With HSE06 ΔSCF on r²SCAN+rVV10 geometries, we obtain for a surface Zn atom (bonded to 5 O; 2.5 Å below the adsorbate-free surface's top heavy atom) beside reacted AlMe3 (split into C2H6Al (on O) and CH3 (on Ga)) on amorphous InGaZnO4 with 6.9 OH per nm² (coverage 0.86 per nm²) (remark: its lab check passed, but had no case like this; one small patch, and a learned potential made the glass; the surface is metastable, as it has a lower form; other products may be lower) a Zn 2p3/2 binding energy shift relative to the substrate peak of 0.07 eV.